MS1 run on BeZnS2 (space group Cm), (11-20) slab, t_film = 5.4 Å (remark: doubtful: it includes the strain energy of another functional's geometry) finished: surface formation energy = 0.5 J/m²
HSE06 hybrid DFT run on Ni2AlO4 (space group I41/amd), neutral boron in an interstitial position (B_i), 28 atoms per supercell finished: density of states within about 0.4 eV of the Fermi energy = 0.064 states/eV per atom, DOS spin polarization near EF = 99.58 %, net magnetic moment of the simulation cell (spin only) = 15 μB, highest spin magnetic moment among all atomic sites = 1.706 μB